DFT results

| Compound | Symmetry | System | Theory | Remark | Interaction energy of the pair (negative for attraction) [eV] |
|---|---|---|---|---|---|
| Zn8AgSe9 | R3m | far configuration | r²SCAN | - | -0.127 |
| Mo4MgAl19 | P1 | middle pair | r2SCAN+SOC | doubtful: it includes the strain energy of another functional's geometry | 0.207 |
| ScCu5Ga6Si | P1 | middle pair | HSE | doubtful: it includes the strain energy of another functional's geometry | -0.028 |
| Fr5RbH2Cl4 | P3m1 | far pair | LAK | doubtful: it includes the strain energy of another functional's geometry | 0.036 |
| RuSi7Ge8 | P-4m2 | far configuration | MACE-MPA-0 (machine-learned potential) | - | -0.059 |
| Ti8PbO9 | R3m | far configuration | HSE | doubtful: it includes the strain energy of another functional's geometry | -0.454 |
| Pt7SbS8 | P1 | far configuration | PET-OMat-S (machine-learned potential) | - | 0.669 |
| CdMo11Ir4 | Immm | two solute atoms near each other | r²SCAN | doubtful | -0.595 |
| Mg2Zr4In9Pb | Cm | two solute atoms near each other | r2SCAN+SOC | doubtful: it includes the strain energy of another functional's geometry | -0.048 |
| Cd9Al2Zn13O24 | P31m | middle one of the dopant pairs | HSE | doubtful: it includes the strain energy of another functional's geometry | 0.919 |
| Ca2Au4SO7 | C2 | far configuration | GGA-PBEsol | - | 0.049 |
| Ge2Si13As | P1 | middle one of the dopant pairs | PET-OMAD-S (machine-learned potential) | - | 0.292 |
| Co8Ga7Ni | I4/mmm | close pair | r2SCAN+rVV10 | doubtful: it includes the strain energy of another functional's geometry | -0.340 |
| Sc11Ti2Cu13O26 | P1 | far pair | GGA-PBEsol | doubtful: the cells may differ in a second way, such as a distortion that only some of them made, so their differences needn't come from the stated change | -0.021 |
| In8P2SnAs5 | P2 | far configuration | PET-OMat-S+D3(BJ) (machine-learned potential) | - | 0.051 |
| SnPt7Al4 | Cm | middle one of the dopant pairs | GGA-PBEsol | doubtful: the reference from which the result counts may be unsound | 0.206 |
| Sc15Mo3N16F2 | P1 | far configuration | PET-OMAD-S (machine-learned potential) | - | 0.054 |
| SnPt11Al4 | Pm | far configuration | SevenNet-l3i5 (machine-learned potential) | doubtful: this method may have relaxed the cell to another structure than the given one | -0.262 |
| Bi3Sb3O3AsS5 | Cmm2 | middle one of the dopant pairs | PBEsol+D3(BJ) | doubtful: it includes the strain energy of another functional's geometry | 0.860 |
| Li3Ta3O8N | P1 | far pair | r²SCAN | doubtful: the reference from which the result counts may be unsound | -0.102 |
| Sc14Hf14Ir19Pd2 | P1 | two solute atoms near each other | r²SCAN | doubtful: the cells may differ in a second way, such as a distortion that only some of them made, so their differences needn't come from the stated change | -0.101 |
| Li6Nb2PO6 | P1 | middle one of the dopant pairs | GGA-PBEsol | doubtful | -0.335 |
| Ta4BiS7 | C2/m | two solute atoms near each other | rVV10 | doubtful: the cells may differ in a second way, such as a distortion that only some of them made, so their differences needn't come from the stated change | -0.142 |
| Ba7ZrCa4Au4 | Imm2 | far configuration | r²SCAN | doubtful | -0.107 |
| Hg6Zn3TeS5Se3 | P1 | middle one of the dopant pairs | GGA-PBEsol | doubtful: the reference from which the result counts may be unsound | -0.040 |
| Cd2Al7GeAs8S2 | R3m | middle one of the dopant pairs | MACE-MPA-0 (machine-learned potential) | doubtful: a label or description may not fit the structure that was computed | 0.346 |
| Rb3Ag3SbSe8 | P1 | two solute atoms near each other | DFT-LDA | doubtful: it includes the strain energy of another functional's geometry | 0.119 |
| WSi7GeC7 | Cm | middle pair | r²SCAN | doubtful: the cells may differ in a second way, such as a distortion that only some of them made, so their differences needn't come from the stated change | -1.296 |
| Zn4AuP7 | P1 | far configuration | PET-OMat-S (machine-learned potential) | - | 0.043 |
| Pt3Cu16Au2Zn3 | P1 | close pair | GGA-PBEsol | doubtful: the reference from which the result counts may be unsound | 0.041 |
| YSc6InSiN7 | P1 | two solute atoms near each other | PET-OMat-S (machine-learned potential) | - | -3.879 |
| Ge3Ga2Si31 | Cm | close pair | GFN1-xTB (tight binding) | - | -0.204 |